According to TASK, defect complex V_O + 2 H near the heterointerface of a monoclinic HfO$_2$(001) film on amorphous SiO$_2$ (1.5 Å into the monoclinic HfO2 from interface 1) (remark: one site in one model; shallow levels aren't counted; the passivant doesn't stay bonded at the defect; includes a wider rearrangement of the stack; its depth differs with its charge) has an equilibrium defect charge state for E$_F$ at the monoclinic HfO$_2$ VBM of 4 e and a charge state of lowest formation energy, Fermi level at the CBM of monoclinic HfO$_2$ of -2 e.